[r2SCAN+rVV10 with HSE06 band edges] tetragonal SrS2(100) on top of tetragonal BaTiO3(100), fit 2: valence band offset ΔEv (positive if lower in BaTiO3) = 3.07 eV, conduction band offset ΔEc (positive if lower in BaTiO3) = 2.16 eV
[r2SCAN+rVV10] cubic NiSi2(110)/orthorhombic PtSi(100): interface separation energy = 2.33 J/m^2, d_min (film–substrate) = 2.24 angstrom, ΔΦ (NiSi2 relative to PtSi) = -0.298 eV
[r2SCAN+rVV10 with HSE06 band edges] cubic Ir(110)/trigonal Te(10-10) interface (remark: this method failed a lab check: a barrier's change between two metals on one substrate): Schottky barrier to the conduction band = 0.509 eV, Schottky barrier to the valence band = -0.0975 eV
[DFT-r2SCAN] B2 MnNi [Pm-3m]: bulk modulus = 151 GPa